Computed values

Formula; Space group; System; Theory; Remark; Result
Br3CaRb; Pnma; -; r2SCAN and r2SCAN+rVV10; -; static εr 6.4
La2O5Sr2; Cmce; hole carriers; r2SCAN + SOC; -; "peak τ-scaled power factor σS²/τ at room temperature 11 ×10¹⁰ W/(m K² s); peak τ-scaled power factor σS²/τ at 600 K 22 ×10¹⁰ W/(m K² s); peak τ-scaled power factor σS²/τ at 900 K 25 ×10¹⁰ W/(m K² s)"
Rh5Ti3; Pbam; -; r2SCAN; -; "vibrational free energy at 50 K 32 meV atom⁻¹; vibrational free energy at 100 K 29 meV atom⁻¹; vibrational free energy at 200 K 12 meV atom⁻¹; vibrational free energy at 298 K -15 meV atom⁻¹; vibrational free energy at 600 K -144 meV atom⁻¹; vibrational free energy at 1000 K -373 meV atom⁻¹"
Pt4Sb4Zr3; I-42m; n-type carriers; r2SCAN + SOC; The undoped crystal's own electrons and holes change the coefficient by 10 μV/K or more up to 10¹⁸ per cm³ at 900 K, and the second set's often at heavier doping and lower temperature too. Those values hang on the gap, and on giving electrons and holes the same relaxation time. HSE06 gives these bands a gap of 1.31 eV; "thermoelectric power at 900 K and a carrier density of 1e+18 cm⁻³ -642 μV K⁻¹; thermoelectric power at 900 K and a carrier density of 1e+19 cm⁻³ -514 μV K⁻¹; thermoelectric power at 900 K and a carrier density of 1e+20 cm⁻³ -324 μV K⁻¹; thermoelectric power at 900 K and a carrier density of 1e+21 cm⁻³ -159 μV K⁻¹"
CuGa2AsS2; I-4m2; electrons; r2SCAN + SOC; The undoped crystal's own electrons and holes change the coefficient by 10 μV/K or more up to 10¹⁸ per cm³ at 600 K and up to 10¹⁹ at 900 K, and the second set's often at heavier doping and lower temperature too. Those values hang on the gap, and on giving electrons and holes the same relaxation time. r2SCAN usually makes a gap too narrow. HSE06 gives these bands a gap of 1.14 eV; "peak τ-scaled power factor σS²/τ at room temperature 1.3 ×10¹⁰ W/(m K² s); peak τ-scaled power factor σS²/τ at 600 K 5.8 ×10¹⁰ W/(m K² s); peak τ-scaled power factor σS²/τ at 900 K 18 ×10¹⁰ W/(m K² s)"
O7Si2Tm2; C2/m; at 300 kelvin; r2SCAN; -; "upper cut-off frequency enclosing 50% of the integrated spectral thermal conductivity κ(ω) 60 1/cm; upper cut-off frequency enclosing 90% of the integrated spectral thermal conductivity κ(ω) 170 1/cm"
GaMgMn2O6; P1; at 600 kelvin; r2SCAN+U; -; "lattice thermal conductivity along the a axis 5.2 W/m-K; κL along b 5.1 W/m-K; κL along c 5.5 W/m-K"
Cl3MoSe; C2/c; -; HSE06; -; "optical permittivity ε_opt 4.59; refractive index (RI) 2.14; linear birefringence 0.342; below-bandgap Fresnel reflectance 0.132; electronic polarizability αe 16.1 Å³ per formula unit"